Calculated properties

Calculations on gaseous NSi2H6 (name: disilylaminyl radical) with G0W0@ωB97X-D3(BJ)//ωB97X-D3(BJ) (remark: not checked against measurements) yield an IE of occupied level 1, numbered from the top with degenerate levels merged of 10.2 eV, an IE of occupied level 2, numbered from the top with degenerate levels merged of 10.8 eV, an IE of occupied level 3, numbered from the top with degenerate levels merged of 11.2 eV, an IE of occupied level 4, numbered from the top with degenerate levels merged of 12.5 eV, an IE of occupied level 5, numbered from the top with degenerate levels merged of 12.7 eV and an IE of occupied level 6, numbered from the top with degenerate levels merged of 13.1 eV.
With G0W0@ωB97X-D3(BJ)//ωB97X-D3(BJ), we obtain for gaseous YCl3(CO) (name: carbonyltrichloroyttrium) (remark: not checked against measurements) an IE of occupied level 1, numbered from the top with degenerate levels merged of 11.6 eV, an IE of occupied level 2, numbered from the top with degenerate levels merged of 11.8 eV, an IE of occupied level 3, numbered from the top with degenerate levels merged of 12.3 eV, an IE of occupied level 4, numbered from the top with degenerate levels merged of 12.8 eV, an IE of occupied level 5, numbered from the top with degenerate levels merged of 16.8 eV and an IE of occupied level 6, numbered from the top with degenerate levels merged of 18.8 eV.
Calculations on gaseous ICl3 (name: iodine trichloride) with G0W0@ωB97X-D3(BJ)//ωB97X-D3(BJ) yield an IE of occupied level 1, numbered from the top with degenerate levels merged of 10.4 eV, an IE of occupied level 2, numbered from the top with degenerate levels merged of 11.0 eV, an IE of occupied level 3, numbered from the top with degenerate levels merged of 11.4 eV, an IE of occupied level 4, numbered from the top with degenerate levels merged of 11.7 eV, an IE of occupied level 5, numbered from the top with degenerate levels merged of 12.4 eV and an IE of occupied level 6, numbered from the top with degenerate levels merged of 13.3 eV.
Calculations on gaseous Si(OH)2(OMe)2 (name: dihydroxydimethoxysilane) with G0W0@ωB97X-D3(BJ)//ωB97X-D3(BJ) yield an IE of occupied level 1, numbered from the top with degenerate levels merged of 11.2 eV, an IE of occupied level 2, numbered from the top with degenerate levels merged of 11.9 eV, an IE of occupied level 3, numbered from the top with degenerate levels merged of 12.8 eV, an IE of occupied level 4, numbered from the top with degenerate levels merged of 13.6 eV, an IE of occupied level 5, numbered from the top with degenerate levels merged of 13.9 eV and an IE of occupied level 6, numbered from the top with degenerate levels merged of 15.2 eV.
With G0W0@ωB97X-D3(BJ)//ωB97X-D3(BJ), we obtain for gaseous Ta(NEtMe)2 (name: bis(ethylmethylamido)tantalum) (remark: not checked against measurements) an IE of occupied level 1, numbered from the top with degenerate levels merged of 5.5 eV, an IE of occupied level 2, numbered from the top with degenerate levels merged of 5.9 eV, an IE of occupied level 3, numbered from the top with degenerate levels merged of 6.2 eV, an IE of occupied level 4, numbered from the top with degenerate levels merged of 8.4 eV, an IE of occupied level 5, numbered from the top with degenerate levels merged of 9.0 eV and an IE of occupied level 6, numbered from the top with degenerate levels merged of 11.3 eV.
With G0W0@ωB97X-D3(BJ)//ωB97X-D3(BJ), we obtain for gaseous FeCl2 (name: iron dichloride) (remark: not checked against measurements) an IE of occupied level 1, numbered from the top with degenerate levels merged of 10.6 eV, an IE of occupied level 2, numbered from the top with degenerate levels merged of 11.4 eV, an IE of occupied level 3, numbered from the top with degenerate levels merged of 11.9 eV, an IE of occupied level 4, numbered from the top with degenerate levels merged of 12.1 eV, an IE of occupied level 5, numbered from the top with degenerate levels merged of 12.2 eV and an IE of occupied level 6, numbered from the top with degenerate levels merged of 12.5 eV.
Calculations on gaseous Ir(SiH3)(CO)2 (name: dicarbonyl(silyl)iridium) with G0W0@ωB97X-D3(BJ)//ωB97X-D3(BJ) (remark: not checked against measurements) yield an IE of occupied level 1, numbered from the top with degenerate levels merged of 8.4 eV, an IE of occupied level 2, numbered from the top with degenerate levels merged of 8.8 eV, an IE of occupied level 3, numbered from the top with degenerate levels merged of 9.3 eV, an IE of occupied level 4, numbered from the top with degenerate levels merged of 10.1 eV, an IE of occupied level 5, numbered from the top with degenerate levels merged of 11.0 eV and an IE of occupied level 6, numbered from the top with degenerate levels merged of 12.3 eV.
Calculations on gaseous Zr(OMe)4(NHMe2) (name: (dimethylamine)tetramethoxozirconium) with G0W0@ωB97X-D3(BJ)//ωB97X-D3(BJ) (remark: not checked against measurements) yield an IE of occupied level 1, numbered from the top with degenerate levels merged of 9.5 eV, an IE of occupied level 2, numbered from the top with degenerate levels merged of 9.9 eV, an IE of occupied level 3, numbered from the top with degenerate levels merged of 10.2 eV, an IE of occupied level 4, numbered from the top with degenerate levels merged of 10.6 eV, an IE of occupied level 5, numbered from the top with degenerate levels merged of 13.5 eV and an IE of occupied level 6, numbered from the top with degenerate levels merged of 14.2 eV.
Calculations on gaseous Nb(NtBu)F2 (name: (tert-butylimido)difluoroniobium) with G0W0@ωB97X-D3(BJ)//ωB97X-D3(BJ) (remark: not checked against measurements) yield an IE of occupied level 1, numbered from the top with degenerate levels merged of 8.2 eV, an IE of occupied level 2, numbered from the top with degenerate levels merged of 9.7 eV, an IE of occupied level 3, numbered from the top with degenerate levels merged of 10.2 eV, an IE of occupied level 4, numbered from the top with degenerate levels merged of 12.5 eV, an IE of occupied level 5, numbered from the top with degenerate levels merged of 12.6 eV and an IE of occupied level 6, numbered from the top with degenerate levels merged of 13.3 eV.
Calculations on gaseous InCp3 (name: tris(cyclopentadienyl)indium) with G0W0@ωB97X-D3(BJ)//ωB97X-D3(BJ) yield an IE of occupied level 1, numbered from the top with degenerate levels merged of 8.1 eV.
With G0W0@ωB97X-D3(BJ)//ωB97X-D3(BJ), we obtain for gaseous Fe(CO)4(PF3) (name: tetracarbonyl(trifluorophosphine)iron) (remark: not checked against measurements) an IE of occupied level 1, numbered from the top with degenerate levels merged of 8.4 eV, an IE of occupied level 2, numbered from the top with degenerate levels merged of 8.6 eV, an IE of occupied level 3, numbered from the top with degenerate levels merged of 9.9 eV, an IE of occupied level 4, numbered from the top with degenerate levels merged of 13.1 eV, an IE of occupied level 5, numbered from the top with degenerate levels merged of 14.8 eV and an IE of occupied level 6, numbered from the top with degenerate levels merged of 15.0 eV.
Calculations on gaseous SnHCl3 (name: trichlorohydridotin) with G0W0@ωB97X-D3(BJ)//ωB97X-D3(BJ) yield an IE of occupied level 1, numbered from the top with degenerate levels merged of 12.2 eV.